First-principles data

* TiCl3 in C2/c: HSE06 calculated Eg^dir 2.66 eV
* ZrRhSi in #62: r2SCAN (remark: metallic, and in good metals electrons carry most of the heat) electronic heat conductivity λe at 300 K by the Wiedemann–Franz–Lorenz law 9.9 W/mK, bulk modulus divided by modulus of rigidity 1.86, P-wave velocity VP 6.54 km/s, transverse sound velocity 3.66 km/s, vm 4.08 km/s, θD 482 K, κL,min 1.2 W/mK
* Pb5Bi2Te8 in #164: r2SCAN+rVV10 lead 6s occupation number per atom 1.9, occupied Pb 6s band center relative to the valence band maximum -7.69 eV, lead 6p occupation number per atom 1.8, bismuth 6s occupation number per atom 2.0, occupied Bi 6s band center relative to the valence band maximum -10.90 eV, bismuth 6p occupation number per atom 2.6
* Ca3AuAl3Si2 in #189: r2SCAN calculated Eg 0.00 eV